First-principles data

NbSi2 thermal ALD with alternating Nb(CH3)3Cl2 and Si2H6 pulses, Nb(CH3)3Cl2 first, on Si-terminated NbSi2(10-12), doses: 10 Pa for 2 s then 100 Pa for 10 s, with 5 s purges by a mean-field microkinetic model on RPBE//rev-vdW-DF2 (worse than guessing on published processes) (remark: this model missed its lab check; the model has no sink for the precursor's carbon, so any that stays limits growth; some by-products' volatility is assumed; saturation is unsure, as dense layers rebuild the surface; no growth of NbSi2; that may be false, as this functional puts deposition too far uphill) → net growth per cycle (GPC) of Nb at 400 °C 0.00 atoms/nm², net growth per cycle (GPC) of Si at 400 °C 0.00 atoms/nm²